Calculated properties

ZnCd₂SeTe₂ [P3m1, trigonal], (0001) plane strained biaxially by +1.5% by HSE06@PBE → calculated band-gap energy 1.17 eV
defect chalcopyrite CdIn2Te4 [I-4] by rSCAN → hole effective mass (harmonic mean over directions) 0.212 m₀